Relaxed structures from a DFT study of these cases:
- an O vacancy with 2 Y in place of 2 Hf beside it near the interface of monoclinic HfO2(001) on amorphous SiO2
- an O vacancy near the interface of monoclinic HfO2(001) on amorphous SiO2

They can include metastable forms and reference structures, such as a clean host or a free molecule. Learned potentials proposed many of the starting structures, and made any amorphous part.

A periodic cell (Hf48O177Si39Y2), relaxed in HSE06:
266
Lattice="11.4649 0 0 0.1224 11.5557 0 0 0 26.6217" pbc="T T T"
O 10.49 1.821 0.135
O 0.513 4.065 0.07
O 2.867 8.612 0.089
O 7.937 8.824 0.13
O 3.451 11.313 0.105
O 1.141 6.729 0.187
O 6.199 4.133 0.357
O 2.797 2.29 0.526
O 9.623 5.295 0.516
O 0.59 9.303 0.496
O 7.454 0.254 0.645
Hf 5.69 11.396 0.719
O 5.44 7.022 0.783
Hf 3.535 6.766 0.994
Hf 10.008 8.996 0.988
Hf 0.792 2.216 1.235
Hf 7.796 4.459 1.304
Hf 9.131 0.762 1.432
Hf 4.752 3.168 1.401
Hf 0.137 5.576 1.587
Hf 2.416 10.078 1.557
Hf 6.831 7.964 1.699
O 1.212 0.297 1.791
O 3.663 4.878 1.793
O 8.342 2.658 1.869
O 5.891 9.716 1.925
O 10.642 7.336 2.02
O 5.489 1.431 2.376
O 10.144 10.668 2.419
O 0.928 3.765 2.549
O 7.76 6.149 2.494
O 3.307 8.351 2.582
O 10.841 1.725 2.745
O 8.634 8.642 2.747
O 1.72 6.258 2.798
O 3.884 10.943 2.792
O 6.34 3.986 2.887
O 3.562 2.821 3.24
O 10.327 5.086 3.22
O 8.156 0.522 3.312
O 1.261 9.711 3.268
O 5.899 7.547 3.513
Hf 7.185 2.263 3.74
Hf 2.652 4.591 3.699
Hf 9.515 6.945 3.736
Hf 0.354 11.534 3.662
Hf 4.867 9.328 3.768
Hf 4.005 1.029 4.051
Hf 1.798 7.914 4.142
Hf 8.691 10.269 4.127
Hf 10.88 3.329 4.164
Hf 6.348 5.665 4.214
O 1.972 0.751 4.422
O 4.355 5.339 4.517
O 6.688 9.982 4.501
O 8.887 2.992 4.565
O 11.26 7.526 4.579
O 5.897 1.282 5.07
O 1.329 3.609 5.097
O 8.246 5.902 5.146
O 10.571 10.525 5.058
O 3.679 8.214 5.18
O 11.174 1.435 5.313
O 2.102 6.053 5.41
O 8.99 8.35 5.406
O 4.42 10.689 5.374
O 6.657 3.74 5.481
O 3.64 2.028 5.923
O 10.526 4.375 5.95
O 1.402 8.964 5.915
O 8.311 11.269 5.959
O 5.987 6.572 6.078
Hf 1.623 1.706 6.27
Hf 6.327 10.908 6.338
Hf 8.53 4.018 6.416
Hf 3.966 6.318 6.392
Hf 10.893 8.606 6.357
Hf 9.941 0.395 6.737
Hf 5.363 2.686 6.772
Hf 0.799 5.057 6.78
Hf 7.736 7.306 6.831
Hf 3.153 9.615 6.765
O 6.754 9.074 7.15
O 2.219 11.419 7.058
O 9.032 2.215 7.223
O 4.446 4.498 7.179
O 11.376 6.858 7.254
O 10.928 10.259 7.643
O 6.266 0.991 7.718
O 1.683 3.343 7.692
O 0.15 1.258 7.848
O 8.606 5.625 7.798
O 4.048 7.909 7.805
O 2.493 5.882 8.045
O 4.839 10.461 7.973
O 9.39 8.159 8.078
O 7.103 3.562 8.155
O 2.051 9.246 8.505
O 8.889 0.042 8.585
O 4.327 2.367 8.583
O 11.145 4.7 8.565
O 6.693 6.974 8.733
Hf 1.138 11.071 8.853
Hf 8.006 1.83 9.029
Hf 3.411 4.187 8.979
Hf 5.701 8.75 8.998
Hf 10.274 6.502 9.091
Hf 4.787 0.519 9.321
Hf 0.229 2.879 9.286
Hf 9.414 9.78 9.435
Hf 7.161 5.175 9.544
Hf 2.546 7.517 9.469
O 2.824 0.134 9.711
O 7.393 9.52 9.758
O 5.143 4.821 9.946
O 9.749 2.257 9.976
O 0.563 7.123 9.975
O 2.142 3.128 10.244
O 11.322 10.064 10.192
O 0.617 1.037 10.287
O 6.667 0.77 10.355
O 8.996 5.508 10.436
O 4.465 7.688 10.466
O 2.881 5.579 10.636
O 5.133 10.168 10.608
O 7.398 3.221 10.829
O 9.741 7.995 10.805
O 4.43 1.544 11.135
O 11.446 3.916 11.075
O 2.194 8.828 11.098
O 8.986 10.737 11.268
Hf 2.35 1.325 11.382
O 6.733 6.077 11.564
Y 10.573 0.362 11.703
Hf 4.747 5.895 11.675
Hf 0.182 8.348 11.686
Hf 7.074 10.399 11.652
Y 9.448 3.656 11.77
Hf 6.163 2.063 11.922
Hf 1.584 4.63 12.03
Hf 3.864 9.387 12.029
Hf 8.417 7.028 12.403
O 7.338 8.666 12.383
O 1.49 6.83 12.524
O 2.874 11.114 12.469
O 5.208 3.828 12.662
O 0.158 10.167 12.746
O 0.905 0.941 12.803
O 2.66 2.967 12.766
O 7.335 0.724 13.092
O 9.555 1.848 13.129
O 4.038 7.623 13.073
O 10.507 7.17 13.17
O 5.431 10.595 13.15
O 9.148 5.118 13.287
O 3.296 5.354 13.313
Si 1.461 10.978 13.422
O 0.275 4.749 13.51
Si 4.035 3.153 13.599
Si 2.684 6.848 13.625
O 4.789 1.619 13.689
O 2.107 9.371 13.882
Si 10.524 5.692 13.965
Si 8.639 0.992 14.146
Si 5.019 0.09 14.347
O 8.036 7.092 14.395
O 9.614 11.229 14.658
O 1.384 11.493 15.01
O 3.803 3.502 15.117
O 2.054 7.226 15.089
O 3.892 11.103 15.159
Si 1.491 8.763 15.278
O 11.356 9.084 15.357
O 6.109 0.3 15.507
O 8.121 1.802 15.469
O 10.547 5.572 15.576
Si 10.081 10.056 15.751
Si 8.089 7.665 15.867
O 8.791 9.127 15.874
Si 2.558 11.075 16.043
Si 6.795 1.478 16.372
O 5.912 2.833 16.516
O 6.609 7.835 16.473
O 2.219 9.545 16.504
Si 4.506 3.649 16.551
O 4.653 5.231 16.804
O 8.838 6.764 17.013
Si 10.197 5.919 17.111
O 10.387 10.694 17.213
O 2.635 0.486 17.277
O 3.463 3.023 17.592
O 11.43 6.81 17.69
O 4.404 7.8 17.667
O 7.042 0.872 17.846
Si 5.924 8.381 17.809
Si 4.037 6.235 17.926
O 6.199 9.967 17.881
O 2.454 6.04 18.038
O 10.047 4.675 18.178
Si 2.888 1.7 18.292
Si 7.019 11.069 18.746
Si 1.103 6.473 18.793
Si 10.148 10.713 18.823
O 1.458 2.022 18.92
O 8.546 10.654 19.124
O 6.472 7.786 19.224
O 4.005 1.26 19.341
O 4.767 5.777 19.292
O 10.734 0.494 19.386
O 10.862 9.48 19.608
Si 10.643 4.446 19.7
O 0.57 5.272 19.737
O 1.396 7.772 19.683
Si 0.307 1.587 19.959
O 10.894 2.92 20.148
Si 5.967 6.513 20.076
O 6.099 11.267 20.071
O 7.204 5.516 20.288
Si 0.731 9.027 20.419
O 1.833 10.221 20.444
Si 4.813 0.706 20.61
O 9.652 4.997 20.848
O 1.088 1.033 21.289
O 5.67 1.881 21.289
Si 8.191 5.079 21.49
O 5.348 6.902 21.528
O 3.647 0.079 21.579
Si 2.169 11.299 21.616
O 5.124 4.278 22.003
O 0.426 8.629 21.97
O 7.639 3.64 22.065
Si 6.134 3.047 22.281
Si 4.955 5.769 22.612
O 8.19 6.236 22.641
O 1.71 10.621 23.035
O 3.474 5.877 23.179
Si 0.712 9.359 23.39
O 5.975 2.402 23.772
O 5.948 5.881 23.881
Si 7.355 6.631 23.984
O 10.757 9.818 23.983
O 7.094 8.188 24.271
O 10.115 0.693 24.363
O 11.193 2.973 24.441
O 1.709 4.59 24.387
O 8.262 10.417 24.531
O 3.502 1.409 24.593
Si 3.2 5.133 24.599
O 1.314 8.405 24.56
O 10.725 5.5 24.763
Si 9.788 10.763 24.834
Si 4.797 2.392 24.865
O 4.169 3.867 24.908
Si 0.316 4.335 25.082
Si 11.078 1.603 25.237
O 8.155 6.028 25.256
Si 7.263 9.413 25.328
O 1.122 1.084 25.704
O 3.417 6.136 25.784
Si 9.678 6.208 25.766
O 5.933 10.189 25.755
Si 2.763 1.085 25.998
O 10.13 7.713 26.015
Si 1.369 8.205 26.168
O 5.227 1.817 26.341
O 9.961 10.754 26.45

A periodic cell (Hf48O177Si39Y2, charge -1, net moment 1 μB), relaxed in HSE06:
266
Lattice="11.4649 0 0 0.1224 11.5557 0 0 0 26.6217" pbc="T T T"
O 0.522 4.072 0.042
O 10.499 1.821 0.094
O 2.872 8.636 0.085
O 7.938 8.835 0.092
O 3.454 11.317 0.081
O 1.169 6.727 0.196
O 6.168 4.147 0.296
O 2.78 2.293 0.506
O 9.637 5.289 0.504
O 0.586 9.305 0.508
O 7.452 0.25 0.615
O 5.444 7.018 0.745
Hf 5.682 11.402 0.703
Hf 3.538 6.777 0.96
Hf 9.997 9.009 0.971
Hf 0.785 2.223 1.215
Hf 7.768 4.476 1.24
Hf 9.123 0.779 1.402
Hf 4.741 3.191 1.398
Hf 2.414 10.095 1.55
Hf 0.133 5.577 1.579
O 3.627 4.892 1.746
Hf 6.823 7.976 1.665
O 1.203 0.309 1.765
O 8.321 2.675 1.8
O 5.867 9.72 1.879
O 10.63 7.342 1.983
O 5.482 1.438 2.358
O 7.748 6.157 2.441
O 10.135 10.68 2.385
O 0.919 3.766 2.53
O 3.295 8.352 2.555
O 10.827 1.734 2.721
O 8.622 8.657 2.7
O 6.312 4.003 2.812
O 1.695 6.265 2.793
O 3.878 10.96 2.76
O 3.562 2.848 3.224
O 10.335 5.107 3.208
O 8.152 0.548 3.27
O 1.265 9.736 3.262
O 5.896 7.572 3.473
Hf 0.347 11.553 3.649
Hf 7.159 2.282 3.688
Hf 2.628 4.611 3.691
Hf 9.504 6.964 3.701
Hf 4.851 9.342 3.741
Hf 3.985 1.045 4.035
Hf 10.872 3.341 4.149
Hf 1.783 7.924 4.127
Hf 8.677 10.29 4.093
Hf 6.327 5.679 4.165
O 1.953 0.78 4.393
O 6.667 10.021 4.442
O 8.871 3.025 4.488
O 4.333 5.378 4.457
O 11.239 7.562 4.535
O 5.882 1.309 5.028
O 10.56 10.546 5.027
O 1.323 3.627 5.086
O 8.229 5.926 5.086
O 3.66 8.246 5.142
O 11.17 1.458 5.311
O 8.968 8.38 5.344
O 4.396 10.719 5.33
O 6.625 3.769 5.368
O 2.083 6.068 5.386
O 3.617 2.03 5.9
O 10.512 4.376 5.923
O 1.382 8.957 5.906
O 8.297 11.288 5.903
O 5.967 6.585 6.018
Hf 1.608 1.722 6.281
Hf 8.5 4.042 6.338
Hf 10.866 8.62 6.33
Hf 6.301 10.951 6.292
Hf 3.942 6.345 6.362
Hf 9.924 0.405 6.712
Hf 5.346 2.74 6.721
Hf 3.122 9.65 6.742
Hf 0.783 5.05 6.781
Hf 7.712 7.338 6.771
O 2.159 11.433 7.022
O 8.994 2.225 7.119
O 4.399 4.525 7.119
O 6.726 9.111 7.072
O 11.334 6.847 7.187
O 10.911 10.27 7.619
O 6.234 1.031 7.655
O 1.672 3.338 7.695
O 8.578 5.647 7.718
O 4.012 7.938 7.742
O 0.128 1.27 7.909
O 4.812 10.508 7.913
O 7.053 3.609 7.971
O 2.468 5.895 8.012
O 9.369 8.182 8.001
O 8.833 0.053 8.491
O 4.332 2.435 8.541
O 2.051 9.301 8.5
O 11.143 4.686 8.563
O 6.656 7.014 8.629
Hf 7.963 1.861 8.916
Hf 5.675 8.789 8.921
Hf 1.113 11.111 8.884
Hf 3.36 4.207 8.968
Hf 10.251 6.516 9.033
Hf 4.755 0.589 9.284
Hf 0.209 2.878 9.362
Hf 7.105 5.2 9.409
Hf 2.503 7.536 9.44
Hf 9.392 9.813 9.376
O 2.774 0.252 9.63
O 7.385 9.479 9.703
O 9.693 2.347 9.851
O 5.103 4.917 9.854
O 0.549 7.073 9.863
O 11.296 10.078 10.159
O 6.647 0.816 10.277
O 2.116 3.165 10.272
O 8.934 5.507 10.325
O 4.456 7.732 10.378
O 0.57 1.02 10.489
O 7.284 3.29 10.506
O 5.143 10.23 10.498
O 2.857 5.61 10.63
O 9.707 7.935 10.719
O 4.396 1.597 11.085
O 2.134 8.785 11.087
O 8.923 10.868 11.107
O 11.39 3.924 11.156
Hf 2.37 1.247 11.481
O 6.733 6.103 11.524
Y 9.261 3.738 11.568
Hf 4.743 5.949 11.619
Hf 7.053 10.402 11.586
Hf 0.128 8.237 11.69
Hf 6.213 2.165 11.815
Hf 3.841 9.487 11.875
Y 10.779 11.508 11.875
Hf 1.587 4.612 12.038
O 2.933 11.129 12.297
Hf 8.441 7.032 12.386
O 7.443 8.712 12.372
O 5.114 3.851 12.529
O 1.484 6.821 12.569
O 2.617 2.915 12.819
O 11.126 9.718 12.771
O 7.234 0.522 12.97
O 4.008 7.745 12.991
O 7.825 2.842 13.076
O 5.385 10.508 13.11
O 9.222 5.069 13.211
O 10.513 7.077 13.161
O 0.681 0.836 13.283
O 3.351 5.415 13.303
Si 4.057 3.115 13.541
O 4.862 1.617 13.621
O 0.389 4.727 13.605
Si 2.737 6.902 13.581
Si 8.235 1.49 13.85
Si 10.559 5.61 13.947
Si 5.008 0.06 14.256
O 1.611 9.972 14.347
O 8.085 7.058 14.383
Si 0.809 11.414 14.545
O 2.276 7.482 15.028
O 3.866 3.479 15.065
O 10.74 11.098 15.065
O 3.824 11.22 15.067
O 6.073 0.188 15.466
O 8.093 1.648 15.46
Si 1.61 8.875 15.537
O 10.488 5.459 15.569
O 8.945 9.197 15.66
Si 8.224 7.734 15.801
O 1.43 0.452 15.886
O 11.534 8.738 15.993
Si 10.351 9.859 16.047
Si 2.865 11.166 16.345
Si 6.761 1.331 16.364
O 6.758 7.893 16.447
O 5.876 2.681 16.547
Si 4.508 3.557 16.524
O 2.493 9.613 16.698
O 4.711 5.131 16.799
O 9.019 6.927 16.998
Si 10.264 5.912 17.093
O 3.409 2.977 17.547
O 10.259 10.439 17.543
O 3.422 0.322 17.616
O 0.127 6.659 17.638
O 4.555 7.682 17.678
O 7.082 0.757 17.833
Si 6.056 8.297 17.818
Si 4.166 6.131 17.95
O 6.251 9.881 17.967
O 2.587 5.998 18.144
O 10.034 4.727 18.227
Si 3.05 1.677 18.421
O 1.486 1.642 18.785
Si 1.193 6.423 18.812
Si 6.977 11.037 18.822
Si 10.045 10.615 19.115
O 6.641 7.652 19.198
O 4.939 5.637 19.278
O 8.443 10.652 19.416
O 10.668 0.411 19.576
O 3.998 1.731 19.712
Si 10.71 4.425 19.698
O 1.386 7.772 19.66
O 0.637 5.248 19.77
Si 0.35 1.486 19.926
O 10.758 9.397 19.92
O 11.031 2.882 20.001
O 5.918 11.319 20.007
Si 6.115 6.402 20.066
O 7.346 5.412 20.33
Si 0.739 8.96 20.512
O 1.798 10.195 20.494
Si 4.803 0.794 20.744
O 9.775 4.886 20.937
O 1.135 1.047 21.297
O 5.839 1.731 21.537
O 5.448 6.819 21.491
O 3.639 0.054 21.626
Si 8.31 5.017 21.563
Si 2.163 11.286 21.649
O 5.228 4.201 22.015
O 0.555 8.499 22.056
O 7.755 3.599 22.178
Si 6.254 3.01 22.403
Si 5.022 5.706 22.584
O 8.266 6.212 22.676
O 3.528 5.826 23.112
O 1.692 10.622 23.069
Si 0.731 9.333 23.426
O 6.07 2.478 23.926
O 5.988 5.857 23.869
O 10.749 9.792 23.947
Si 7.383 6.627 23.988
O 7.106 8.188 24.242
O 10.14 0.685 24.321
O 11.229 2.971 24.408
O 1.701 4.657 24.354
O 8.266 10.425 24.49
O 3.538 1.43 24.588
Si 3.204 5.167 24.566
O 1.325 8.401 24.597
O 10.705 5.488 24.743
Si 9.795 10.76 24.799
Si 4.808 2.431 24.914
O 4.138 3.887 24.922
Si 0.323 4.344 25.059
Si 11.098 1.598 25.201
O 8.149 6.04 25.288
Si 7.264 9.426 25.295
O 1.136 1.068 25.659
O 3.43 6.209 25.714
O 5.934 10.204 25.717
Si 9.688 6.21 25.765
Si 2.769 1.09 25.978
O 10.146 7.714 25.995
Si 1.374 8.209 26.196
O 5.207 1.828 26.379
O 9.968 10.754 26.41

A periodic cell (Hf48O177Si39Y2, charge -2), relaxed in HSE06:
266
Lattice="11.4649 0 0 0.1224 11.5557 0 0 0 26.6217" pbc="T T T"
O 0.522 4.076 0.049
O 10.501 1.823 0.1
O 2.867 8.639 0.092
O 7.933 8.835 0.099
O 3.454 11.319 0.082
O 1.162 6.73 0.194
O 6.165 4.153 0.298
O 2.772 2.295 0.504
O 9.632 5.291 0.509
O 0.58 9.307 0.511
O 7.449 0.249 0.617
Hf 5.678 11.405 0.714
O 5.434 7.02 0.756
Hf 3.528 6.779 0.974
Hf 9.99 9.011 0.982
Hf 0.781 2.223 1.228
Hf 7.761 4.477 1.25
Hf 9.118 0.781 1.412
Hf 4.738 3.194 1.405
Hf 0.127 5.58 1.591
Hf 2.407 10.096 1.56
O 3.618 4.89 1.744
Hf 6.814 7.977 1.679
O 1.199 0.311 1.768
O 8.316 2.676 1.798
O 5.859 9.721 1.88
O 10.622 7.344 1.986
O 5.474 1.435 2.354
O 7.74 6.157 2.447
O 10.127 10.679 2.385
O 0.911 3.766 2.536
O 3.288 8.352 2.56
O 10.82 1.733 2.726
O 8.614 8.656 2.706
O 6.303 4.001 2.812
O 1.693 6.265 2.793
O 3.871 10.959 2.763
O 3.554 2.848 3.224
O 10.33 5.109 3.213
O 8.147 0.55 3.275
O 1.256 9.736 3.264
O 5.889 7.574 3.482
Hf 7.15 2.284 3.699
Hf 2.618 4.61 3.705
Hf 9.495 6.965 3.715
Hf 0.337 11.553 3.663
Hf 4.84 9.344 3.755
Hf 3.971 1.045 4.046
Hf 1.774 7.924 4.142
Hf 8.665 10.289 4.108
Hf 10.864 3.341 4.165
Hf 6.318 5.677 4.181
O 1.941 0.777 4.398
O 6.655 10.024 4.441
O 8.861 3.03 4.485
O 4.323 5.38 4.456
O 11.23 7.557 4.54
O 5.87 1.311 5.023
O 10.55 10.55 5.029
O 1.316 3.629 5.09
O 8.223 5.927 5.093
O 3.651 8.249 5.147
O 11.162 1.46 5.318
O 4.385 10.722 5.334
O 6.613 3.769 5.364
O 2.074 6.069 5.388
O 8.96 8.38 5.35
O 3.602 2.027 5.899
O 10.501 4.37 5.932
O 1.367 8.956 5.908
O 8.283 11.28 5.909
O 5.957 6.574 6.026
Hf 1.594 1.716 6.302
Hf 10.853 8.612 6.35
Hf 6.285 10.945 6.307
Hf 8.485 4.037 6.351
Hf 3.929 6.341 6.378
Hf 9.909 0.404 6.73
Hf 5.332 2.738 6.73
Hf 0.772 5.047 6.801
Hf 7.703 7.332 6.796
Hf 3.107 9.65 6.762
O 2.145 11.431 7.03
O 8.968 2.218 7.107
O 4.377 4.519 7.117
O 6.707 9.1 7.066
O 11.325 6.844 7.197
O 6.209 1.026 7.644
O 10.895 10.262 7.623
O 1.656 3.329 7.699
O 8.572 5.633 7.732
O 3.997 7.931 7.747
O 0.109 1.261 7.92
O 4.794 10.498 7.917
O 7.03 3.606 7.962
O 2.453 5.887 8.017
O 9.357 8.17 8.008
O 8.825 0.054 8.494
O 4.307 2.429 8.535
O 2.028 9.292 8.501
O 11.141 4.688 8.574
O 6.652 7.005 8.638
Hf 7.934 1.859 8.925
Hf 5.666 8.782 8.936
Hf 1.081 11.102 8.914
Hf 3.339 4.197 8.982
Hf 10.235 6.506 9.064
Hf 4.718 0.587 9.303
Hf 0.179 2.873 9.39
Hf 7.102 5.184 9.438
Hf 9.385 9.813 9.396
Hf 2.487 7.534 9.459
O 2.735 0.235 9.645
O 7.373 9.484 9.687
O 9.666 2.365 9.828
O 5.086 4.908 9.851
O 0.536 7.069 9.88
O 6.614 0.812 10.249
O 11.286 10.064 10.174
O 2.094 3.163 10.281
O 8.928 5.493 10.352
O 4.446 7.722 10.381
O 0.529 1.019 10.513
O 7.269 3.274 10.487
O 5.132 10.222 10.496
O 2.838 5.607 10.635
O 9.695 7.936 10.724
O 4.347 1.585 11.082
O 2.133 8.787 11.088
O 8.916 10.852 11.101
O 11.358 3.91 11.177
Hf 2.333 1.219 11.521
O 6.713 6.087 11.524
Y 9.214 3.661 11.64
Hf 4.724 5.916 11.633
Hf 7.043 10.425 11.591
Hf 0.117 8.281 11.702
Hf 6.187 2.156 11.834
Hf 3.859 9.461 11.885
Y 10.582 0.041 11.964
Hf 1.56 4.608 12.038
O 7.436 8.706 12.346
O 2.968 11.104 12.3
Hf 8.433 7.027 12.372
O 5.045 3.845 12.508
O 1.468 6.851 12.582
O 2.566 2.912 12.833
O 11.118 9.759 12.785
O 7.167 0.571 12.895
O 4.013 7.71 12.996
O 7.649 2.908 13.086
O 5.395 10.467 13.112
O 9.214 5.074 13.213
O 10.498 7.092 13.16
O 0.785 0.799 13.264
O 3.312 5.399 13.303
Si 4.016 3.098 13.537
O 4.78 1.588 13.617
O 0.385 4.748 13.615
Si 2.725 6.89 13.586
Si 8.394 1.535 13.671
Si 10.548 5.623 13.942
Si 5.039 0.043 14.241
O 1.662 9.924 14.341
O 8.093 7.071 14.384
Si 0.882 11.381 14.526
O 3.875 3.496 15.059
O 2.302 7.449 15.055
O 3.902 11.121 15.102
O 10.823 11.089 15.074
O 8.163 1.647 15.335
O 6.113 0.203 15.428
Si 1.636 8.846 15.547
O 10.48 5.466 15.568
O 8.975 9.209 15.659
Si 8.249 7.748 15.797
O 1.513 0.435 15.857
O 11.554 8.708 15.981
Si 10.394 9.854 16.031
Si 6.864 1.361 16.25
Si 2.917 11.129 16.353
O 5.947 2.701 16.483
Si 4.571 3.552 16.493
O 6.785 7.902 16.454
O 2.496 9.591 16.722
O 4.748 5.13 16.797
O 9.042 6.948 17.006
Si 10.274 5.917 17.089
O 3.482 2.958 17.526
O 10.318 10.424 17.535
O 3.442 0.297 17.64
O 0.153 6.643 17.631
O 7.156 0.776 17.742
O 4.579 7.686 17.673
Si 6.075 8.317 17.813
Si 4.195 6.131 17.938
O 6.269 9.902 17.948
O 10.042 4.738 18.234
O 2.616 5.996 18.152
Si 3.081 1.678 18.401
Si 7.018 11.085 18.749
O 1.511 1.676 18.755
Si 1.215 6.417 18.807
Si 10.074 10.624 19.095
O 6.648 7.683 19.208
O 4.965 5.646 19.274
O 8.471 10.681 19.374
O 10.708 0.416 19.557
O 3.995 1.752 19.72
Si 10.723 4.428 19.698
O 1.39 7.767 19.659
O 0.653 5.247 19.773
Si 0.385 1.496 19.901
O 10.768 9.41 19.927
O 5.966 11.388 19.942
O 11.052 2.885 20.001
Si 6.128 6.423 20.065
O 7.364 5.438 20.335
Si 0.749 8.961 20.506
O 1.82 10.186 20.481
Si 4.829 0.807 20.716
O 9.787 4.882 20.942
O 1.18 1.048 21.266
O 5.847 1.737 21.544
O 5.451 6.827 21.491
O 3.679 0.03 21.594
Si 8.321 5.028 21.565
Si 2.197 11.282 21.626
O 5.226 4.207 22.01
O 0.57 8.506 22.054
O 7.754 3.614 22.18
Si 6.253 3.02 22.404
Si 5.024 5.712 22.581
O 8.279 6.22 22.682
O 3.532 5.836 23.115
O 1.718 10.628 23.05
Si 0.749 9.348 23.42
O 6.067 2.492 23.929
O 5.995 5.856 23.863
O 10.768 9.816 23.938
Si 7.387 6.631 23.991
O 7.102 8.189 24.248
O 10.13 0.696 24.329
O 11.236 2.974 24.415
O 1.698 4.671 24.357
O 8.274 10.415 24.489
O 3.536 1.435 24.59
Si 3.203 5.178 24.571
O 1.331 8.416 24.599
O 10.701 5.487 24.748
Si 9.8 10.763 24.801
Si 4.805 2.438 24.918
O 4.133 3.894 24.92
Si 0.324 4.349 25.067
Si 11.098 1.6 25.208
O 8.148 6.041 25.29
Si 7.264 9.428 25.303
O 1.134 1.058 25.652
O 3.43 6.219 25.718
O 5.937 10.212 25.716
Si 9.686 6.213 25.771
Si 2.766 1.09 25.98
O 10.14 7.719 25.993
Si 1.371 8.214 26.199
O 5.204 1.835 26.38
O 9.969 10.753 26.41
